Calculated properties

r2SCAN run on alpha-elemental tantalum, Sn–vacancy pair (V_Ta–Sn_Ta), in the lowest form on its migration path (remark: a rival form or path lies close; the same calculation in PBEsol missed its lab check) finished: defect relaxation volume = -5.4 Å³
r2SCAN run on 4H-carborundum (P6₃mc, no. 186), vacancy-B pair (V_C–B_C), in its lowest form at each charge (remark: not checked against measurements) finished: relaxation volume (charge state +1, electron reservoir at the VBM) = 4.5 Å³, V_rel (q = +1, EF = CBM) = 4.9 Å³, gradient of formation energy against tensile biaxial strain, (001) plane, charge +1, p-type limit (EF at VBM) = -126 meV/%, strain sensitivity of the defect formation energy under [100] uniaxial tensile stress, signed minimum over orientations (q = +1, Fermi level at VBM) = -70 meV/%, formation energy change per unit tensile strain under [100] uniaxial stress, highest value over orientations, q = +1, EF at the valence band maximum = -25 meV/%